When the etch step (*O)3SiF + HCl(g) → (*O)2SiClF + *OH (HCl breaking the Si-O back bond) on α-quartz SiO$_{2}$(10$\bar{1}$0) surface with 7.6 vicinal Si-OH groups per nm² (periodic slab with a lateral area of 1.31 nm²) is calculated with r2SCAN+rVV10, the zero-point energy term ΔZPE in the reaction barrier from the adsorbed state is 0.04 eV, the change in zero-point energy from the separated reactants to the transition state is 0.10 eV, the ZPE correction to the reactant adsorption energy is 0.06 eV and the ZPE(product) − ZPE(separated reactants) is 0.12 eV. When the etch step (*N)2SiF2 + HF(g) + HF(g) → (*N)SiF3 + *NH + HF(g) (HF breaking the Si-N back bond, with a second HF as the proton's relay; once the site has reacted with 1 HF) on a-Si$_{3}$N$_{4}$ surface model with 4.3 NH$_{2}$ sites and 4.3 NH sites per nm² (reacting Si: initial d(Si-F) = 1.59, 1.61 Å, d(Si-N) = 1.73, 1.75 Å, 1.73 Å bond broken, 1.16 nm² supercell) is calculated with r2SCAN+rVV10 (remark: a proton is already shared or passed in the adsorbed state; one patch of a glass that a learned potential made; one site of one small amorphous model; the surface is metastable, as it has a lower form), the zero-point energy term ΔZPE in the reaction barrier from the adsorbed state is 0.02 eV and the change in zero-point energy on co-adsorption of the two molecules before they react is 0.13 eV. We ran r2SCAN+rVV10 on the reaction O-H* + Sn(OMe)4 → O-Sn(OMe)3* + MeOH (first ligand exchange) on α-Al$_{2}$O$_{3}$(0001) hydroxylated to 15.3 bridging OH/nm² (periodic cell with a 1.37 nm² cross section) and found that its vibrational zero-point contribution to the energy barrier from the adsorbed state is -0.11 eV, its ZPE(TS) − ZPE(separated reactants) is -0.11 eV, its zero-point energy correction to the adsorption energy before reaction is 0.00 eV and its zero-point energy correction to the reaction energy (separated reactants to separated products) is -0.02 eV. When the reaction SbH3(g) → SbH2* + H* (dissociative adsorption) at the two atoms of one dimer (bare Ge and bare Ge) on otherwise Cl-covered Ge(001)-2×1 (2.56 nm² cell) is calculated with r2SCAN+rVV10, the ZPE shift of the forward reaction barrier, from the adsorbed state is -0.08 eV, the ZPE correction to the apparent activation barrier, measured from the separated reactants is -0.01 eV, the zero-point energy correction to the adsorption energy before reaction is 0.08 eV and the ZPE contribution to the overall reaction energy, from the separated reactants to the product is 0.08 eV. We ran r2SCAN+rVV10 on the reaction GeH4(g) + H* → GeH3* + H2(g) (exchange with a surface group; the molecule's Ge atom gives one of its own H atoms to the leaving group, and takes the surface's) at a surface N atom on H-covered GaN(000-1) (H on three top atoms in four, 1.05 nm² cell) and found that its ΔE$_{ZPE}$ of the barrier from an intermediate is -0.16 eV, its ZPE correction to the apparent activation barrier, measured from the separated reactants is -0.25 eV, its zero-point energy correction to the adsorption energy before reaction is 0.04 eV and its zero-point energy correction to the reaction energy from the separated reactants to the separated products is -0.19 eV. When the reaction OMe* → H2C=O* + H* (ligand's decomposition on a metal; following MeOH → OMe* + H) on clean Co(0001) (0.84 nm² slab cell) is calculated with r2SCAN+rVV10, the zero-point vibrational energy correction to the barrier height is -0.18 eV and the zero-point vibrational contribution to the energy of reaction is -0.13 eV. We ran r2SCAN+rVV10 on the reaction O-H* + GeBr4 → O-GeBr3* + HBr (first ligand exchange) on hydroxylated monoclinic HfO$_{2}$($\bar{1}$11), with 2.3 terminal OH and 2.3 bridging OH per nm² (periodic cell with a 1.31 nm² cross section) (remark: other bonds change too) and found that its zero-point correction to the activation barrier (from an intermediate) is -0.11 eV, its ZPE(TS) − ZPE(separated reactants) is 0.02 eV, its zero-point energy correction to the adsorption energy before reaction is 0.02 eV and its zero-point energy correction to the reaction energy (separated reactants to separated products) is -0.12 eV.